An As atom (bonded to 1 Ga at 2.52 Å and 2 In at 2.59 to 2.63 Å; 2.7 Å from the defect's centre; 1.9 Å into the In0.5Ga0.5As from the interface) at a Ga dangling bond (backed by two As and one O) with Si in place of the Ga (charge 0; 0.2 Å into the In0.5Ga0.5As from the interface) in a stack of Al2O3 on the cation-terminated In0.5Ga0.5As(001) surface was studied in r2SCAN ΔSCF on HSE06 geometries (remark: atoms' shifts narrowly missed their lab check; one small model of the interface; the alloy is an ordered stand-in), where its EB(As 3d) − ⟨EB⟩(As 3d inside defect-free In0.5Ga0.5As) equals 0.05 eV.